Within LDA, inverse spinel Mg2SnO4 in Imma is found to have an electron band mass of 0.29 m_0.
Within PBE, rhombohedral lithium hexafluoroarsenate in R-3 ((10-10) biaxial strain, ε = +2%) is found to have an electron band mass of 1.27 m_0.
Within LAK, monoclinic TaNbO5 in P2/m ((100) biaxial strain, ε = +1%) (remark: doubtful) is found to have an electron band mass of 0.73 m_0.
Within r²SCAN, ZrCoBi in F-43m (+4.5% biaxial strain in the (110) plane, other dimensions held) (remark: doubtful) is found to have an electron band mass of 1.68 m_0.